Computed values

Calculations on BiInMg₁₄ in P-6m2 with r2SCAN yield a DOS at the Fermi level (SOC included) of 0.36 per eV per atom.
With r²SCAN+rVV10, we obtain for AuGe2Se2 in C2/m an average atomic basin volume of gold from Bader analysis of 23.1 Å3, an average atomic basin volume of germanium from Bader analysis of 16.2 Å3 and an average atomic basin volume of selenium from Bader analysis of 29.3 Å3.
Calculations on NiCo₂Ti₃P₆O₂₄ in R3 with r²SCAN+U yield a spin splitting between the valence band edges of 0.11 eV and an onset of opposite-spin states above the bottom of the conduction band of 0.00 eV.
With r2SCAN, we obtain for Sn₆Ga₇ in R-3m a real part of the dielectric constant at a wavelength of 633 nm of -45 and an imaginary part of the dielectric function at 633 nm of 27.